Computed values

Sc5Se6 (C2/m)
functional: phonons alone in r2SCAN, at 300 K
mean free path of electrons at 300 K in r2SCAN: 4.9 nm